Task: estimate the HISS result for a silicon-on-nitrogen substitution in GaN (gallium nitride) (total spin moment of 1 μB in the +2 charge state and 2 μB in the +1 charge state, with a metastable structure in the +1 charge state) (remark: it has rearranged away from the named sites; one charge is never the lowest (negative U); the same atoms are lower as another defect; from an extrapolated curve; such barriers missed their lab check, and real ones can be far lower).
Answer: classical barrier to electron trapping by the defect in charge state +2, from configuration-coordinate curves 0.01 eV

Task: estimate the ωB97M-V//ωB97X-D3(BJ) result for the gas-phase dissociative ionization e⁻ + HfBr(NMe2)3 → Hf(NMe2)3 + Br⁺ + 2 e⁻ (remark: not checked against measurements).
Answer: thermodynamic threshold energy at 0 K 16.72 eV

Task: estimate the r2SCAN on HSE06 geometries result for Si on Al's site next to a vacancy of O in α-Al2O3 (R-3c) (charge 0, spin 1/2, about C1 symmetry, nucleus: O with 4 Al at 1.83 to 2.02 Å, 4.35 Å from the atom with the most spin) (remark: this charge is never the stable one).
Answer: eQV_zz/h at the ¹⁷O nucleus 2.25 MHz and spin-up minus spin-down electron count in the atom's Voronoi cell 0.057 electrons

Task: estimate the HSE06 ΔSCF on r2SCAN+rVV10 geometries result for a surface Si atom (bonded to 3 O, and to O of the adsorbate; 1.5 Å below the adsorbate-free surface's top heavy atom) beside reacted EtCOOH (turned into C4H9O2 (with CH3 from the slab, on Si)) on CH3-functionalized a-SiO2 with 4.1 Si-CH3 sites per nm² (adsorbed at a surface density of 0.69 × 10¹⁴ per cm²) (remark: its lab check passed, but had no case like this; one small patch, and a learned potential made the glass; other products may be lower).
Answer: silicon 2p3/2 ionisation energy referred to the adsorbate-free surface's vacuum level after calibration against a single measured line 107.91 eV and Si 2p3/2 CLS relative to the substrate component -0.19 eV